First-principles data

With GGA-PBEsol, we obtain for rutile TiO$_{2}$ codoped with 1 Y_Ti and 1 Sb_Ti per 16 f.u. (lowest arrangement found, stress-free, space group Cm, the ideal rutile cell's axes a ≤ b) (remark: not checked against measurements; the rutile cell can't hold a distortion that may lower it; functionals disagree on how polar it is; undoped rutile TiO2 comes out much too soft; includes local shifts around the defects) an average polar displacement of Ti along a of 0.003 angstrom, an average polar shift of Ti in the b direction of 0.003 angstrom and an average Ti polar off-centering along c of 0.067 angstrom.

With DFT-LDA, we obtain for perovskite BaTiO3 with 4 K for Ba and 4 Ta for Ti in 8 formula units (one quasi-random cell, stress-free, space group Cc, pseudocubic axes a ≤ b ≤ c) (remark: not checked against measurements; includes local shifts around the defects) an average polar displacement of Ti along a of 0.042 angstrom, an average polar shift of Ti in the b direction of 0.095 angstrom and an average Ti polar off-centering along c of 0.095 angstrom.

Calculations on perovskite CaTiO3 with 1 Sc for Ti and 1 interstitial H in 8 formula units (lowest arrangement found, stress-free, space group P1, pseudocubic axes a ≤ b ≤ c) with r2SCAN+rVV10 (remark: not checked against measurements; includes local shifts around the defects) yield an average polar displacement of Ti along a of 0.016 angstrom, an average polar shift of Ti in the b direction of 0.001 angstrom and an average Ti polar off-centering along c of 0.075 angstrom.

Calculations on perovskite SrTiO3 with 1 Ca for Sr and 1 Hf for Ti in 8 formula units (one quasi-random cell, stress-free, space group P1, pseudocubic axes a ≤ b ≤ c) with GGA-PBEsol (remark: not checked against measurements; the perovskite cell's tilts and polarity may come from its cation order; omits the quantum motion that keeps real SrTiO3 non-polar; includes local shifts around the defects) yield an average polar displacement of Ti along a of 0.069 angstrom, an average polar shift of Ti in the b direction of 0.052 angstrom and an average Ti polar off-centering along c of 0.082 angstrom.

Calculations on perovskite BaTiO$_{3}$:Sr,Zr (1 Sr_Ba + 1 Zr_Ti per 8 f.u.) (one quasi-random cell, stress-free, space group R3m, pseudocubic axes a ≤ b ≤ c) with DFT-LDA (remark: not checked against measurements; includes local shifts around the defects) yield an average polar displacement of Ti along a of 0.085 angstrom, an average polar shift of Ti in the b direction of 0.085 angstrom and an average Ti polar off-centering along c of 0.085 angstrom.

With GGA-PBEsol, we obtain for anatase TiO2 with 3 V for Ti and 1 Li for Ti in 16 formula units (lowest arrangement found, stress-free, space group P1, the ideal anatase cell's axes a ≤ b) (remark: not checked against measurements; includes local shifts around the defects) an average polar displacement of Ti along a of 0.006 angstrom, an average polar shift of Ti in the b direction of 0.010 angstrom and an average Ti polar off-centering along c of 0.010 angstrom.

With DFT-LDA, we obtain for rutile-type TiO$_{2}$ incorporating 1 Zn on the Ti sublattice and 1 Zn in the interstices per 8 formula units (lowest arrangement found, stress-free, space group Cm, the ideal rutile cell's axes a ≤ b) (remark: not checked against measurements; functionals give different forms of the rutile cell; functionals disagree on whether it's polar; the relaxation didn't fully converge; undoped rutile TiO2 comes out much too soft; includes local shifts around the defects) an average polar displacement of Ti along a of 0.062 angstrom, an average polar shift of Ti in the b direction of 0.077 angstrom, an average Ti polar off-centering along c of 0.000 angstrom and a P$_{ion}$ (formal charges) of 12.0 μC/cm2.

With r2SCAN+rVV10, we obtain for perovskite BaTiO3 with 4 Nd for Ba and 4 Al for Ti in 8 formula units (one quasi-random cell, stress-free, space group Cc, pseudocubic axes a ≤ b ≤ c) (remark: not checked against measurements; includes local shifts around the defects) an average polar displacement of Ti along a of 0.001 angstrom, an average polar shift of Ti in the b direction of 0.001 angstrom, an average Ti polar off-centering along c of 0.005 angstrom and a P$_{ion}$ (formal charges) of 0.9 μC/cm2.

With r2SCAN+rVV10, we obtain for rutile-structured TiO$_{2}$ with P-for-Ti and N-for-O substitutions (1 and 1, respectively, per 16-f.u. supercell) (lowest arrangement found, stress-free, space group Cm, the ideal rutile cell's axes a ≤ b) (remark: not checked against measurements; the rutile cell is partly reconstructed; the rutile cell can't hold a distortion that may lower it; undoped rutile TiO2 comes out much too soft; includes local shifts around the defects) an average polar displacement of Ti along a of 0.008 angstrom, an average polar shift of Ti in the b direction of 0.040 angstrom and an average Ti polar off-centering along c of 0.000 angstrom.

Calculations on anatase TiO$_{2}$:In,V (1 In and 1 V at Ti sites, 16-formula-unit cell) (lowest arrangement found, stress-free, space group P1, the ideal anatase cell's axes a ≤ b) with DFT-LDA (remark: not checked against measurements; includes local shifts around the defects) yield an average polar displacement of Ti along a of 0.005 angstrom, an average polar shift of Ti in the b direction of 0.006 angstrom and an average Ti polar off-centering along c of 0.019 angstrom.

With DFT-LDA, we obtain for the 8-formula-unit SrTiO$_{3}$ perovskite supercell with 4 Ba substituted for Sr (one quasi-random cell, (111) film at 0% biaxial strain, space group Cc, pseudocubic axes a ≤ b ≤ c) (remark: not checked against measurements; for one orientation of the dopants; omits the quantum motion that keeps real SrTiO3 non-polar; includes local shifts around the defects) an average polar displacement of Ti along a of 0.051 angstrom, an average polar shift of Ti in the b direction of 0.048 angstrom and an average Ti polar off-centering along c of 0.048 angstrom.

With r2SCAN+rVV10, we obtain for perovskite CaTiO3 with 1 Sr for Ca and 1 Hf for Ti in 8 formula units (one quasi-random cell, stress-free, space group P1, pseudocubic axes a ≤ b ≤ c) (remark: not checked against measurements; the perovskite cell's tilts and polarity may come from its cation order; includes local shifts around the defects) an average polar displacement of Ti along a of 0.004 angstrom, an average polar shift of Ti in the b direction of 0.051 angstrom and an average Ti polar off-centering along c of 0.053 angstrom.

With DFT-LDA, we obtain for (Bi, F) co-doped anatase TiO$_{2}$ (1 Bi_Ti + 1 F_O in 16 f.u.) (lowest arrangement found, stress-free, space group P1, the ideal anatase cell's axes a ≤ b) (remark: not checked against measurements; functionals give different space groups; includes local shifts around the defects) an average polar displacement of Ti along a of 0.007 angstrom, an average polar shift of Ti in the b direction of 0.004 angstrom and an average Ti polar off-centering along c of 0.029 angstrom.

Calculations on rutile TiO2 with 2 Al for Ti and 1 Mo for Ti in 8 formula units (lowest arrangement found, stress-free, space group Imm2, the ideal rutile cell's axes a ≤ b) with r2SCAN+rVV10 (remark: not checked against measurements; another form of the cell is lower in this method; functionals give different space groups; undoped rutile TiO2 comes out much too soft; includes local shifts around the defects) yield an average polar displacement of Ti along a of 0.026 angstrom and an average polar shift of Ti in the b direction of 0.026 angstrom.

Calculations on Ruddlesden-Popper Sr4Ti3O10 with 1 La for Sr and 1 Na for Sr in 2 formula units (lowest arrangement found, stress-free, space group P1, the ideal Ruddlesden-Popper cell's axes a ≤ b) with DFT-LDA (remark: not checked against measurements; the Ruddlesden-Popper cell can't hold tilts that may lower it; includes local shifts around the defects) yield an average polar displacement of Ti along a of 0.003 angstrom, an average polar shift of Ti in the b direction of 0.012 angstrom and an average Ti polar off-centering along c of 0.027 angstrom.